Task: estimate the DFT (LDA) result for Sn2Si5C6Ge (R3m).
Answer: energy of formation 0.34 eV/atom

Task: estimate the DFT-PBEsol result for tetragonal TaNb₂Si₂ (No. 127).
Answer: energy of formation -0.70 eV/atom

Task: estimate the DFT-r2SCAN result for monoclinic Mg₂Zn₄Se₂S₃Te (No. 8).
Answer: energy of formation -1.04 eV/atom

Q: What does r²SCAN+SOC give for tetragonal Ti₅Ru₃ (No. 123) (remark: doubtful: it includes the strain energy of another functional's geometry)?
A: The energy of formation is -0.65 eV/atom.

Q: What does PBEsol+D3(BJ) give for cubic ordered Mg₀.₂₅Cd₀.₇₅Te (No. 215)?
A: The energy of formation is -0.35 eV/atom.

Q: What does SCAN+rVV10 give for rhombohedral RbLaTl₂Br₆ (No. 146) (remark: doubtful: it includes the strain energy of another functional's geometry)?
A: The energy of formation is -1.79 eV/atom.

Task: estimate the DFT-r2SCAN result for Li3BrI2 (Imm2).
Answer: energy of formation -1.61 eV/atom

Task: estimate the DFT-r2SCAN result for CoPtNi2Al4 (P4mm).
Answer: energy of formation -0.72 eV/atom

Q: What does PET-OMAD-S (machine-learned potential) give for orthorhombic ordered ScTiSi₀.₅Ge₀.₅ (No. 74)?
A: The energy of formation is -0.76 eV/atom.

Q: What does GAM give for orthorhombic Au₃InSb₂ (No. 63) (remark: doubtful: it includes the strain energy of another functional's geometry)?
A: The energy of formation is 0.11 eV/atom.

Q: What does vdW-DF3-opt1 give for monoclinic TaPtSe₃Te (No. 8) (remark: doubtful: it includes the strain energy of another functional's geometry)?
A: The energy of formation is -0.48 eV/atom.

Task: estimate the SevenNet-l3i5 (machine-learned potential) result for tetragonal AuAgIn (No. 107).
Answer: energy of formation -0.13 eV/atom

Q: What does DFT-r2SCAN give for ZrRhPdAl (I-4m2)?
A: The energy of formation is -0.90 eV/atom.

Q: What does DFT-r2SCAN give for rhombohedral Ba₂PdAu₆Si (No. 166)?
A: The energy of formation is -0.58 eV/atom.

Task: estimate the DFT-r2SCAN result for hexagonal Mg₂PdAl (No. 194).
Answer: energy of formation -0.51 eV/atom

Task: estimate the DFT-r2SCAN result for rhombohedral Pt₃Cu (No. 166).
Answer: energy of formation -0.09 eV/atom

Task: estimate the BEEF-vdW result for triclinic CuZn₂P₂O₈ (No. 2) (remark: doubtful: it includes the strain energy of another functional's geometry).
Answer: energy of formation -1.81 eV/atom

Task: estimate the PET-MAD-S 1.6 (machine-learned potential) result for triclinic Hf₂PdS₆ (No. 2).
Answer: energy of formation -1.22 eV/atom

Q: What does DFT-PBEsol give for NbCoGe (Pnma)?
A: The energy of formation is -0.55 eV/atom.

Task: estimate the DFT-r2SCAN result for trigonal NaCu₄Se₂S₂ (No. 156).
Answer: energy of formation -0.43 eV/atom

Q: What does DFT-PBEsol give for double perovskite Sr₂InReO₆?
A: The energy of formation is -2.20 eV/atom.

Q: What does r²SCAN+SOC give for orthorhombic RhPtGe₂ (No. 31) (remark: doubtful: it includes the strain energy of another functional's geometry)?
A: The energy of formation is -0.55 eV/atom.

Q: What does PET-OMAD-S (machine-learned potential) give for rhombohedral Ca₄RhAg₃ (No. 166)?
A: The energy of formation is -0.28 eV/atom.

Task: estimate the SevenNet-0 (machine-learned potential) result for TiRh3 (P63/mmc).
Answer: energy of formation -0.64 eV/atom